bcc Mo bicrystal with an asymmetric Σ17 61.9° boundary, (1 -5 5)/(-7 -1 1), containing interstitial O, position 38 in the MLIP stability order of 60 sites (most stable = 1), coverage of 0.71 solute atoms per nm² by DFT-r2SCAN (remark: not checked against measurements; may depend on the cell's size) -> ΔE<sub>seg</sub> (reference: solute at its most stable site in bulk Mo, negative = favourable) -0.76 eV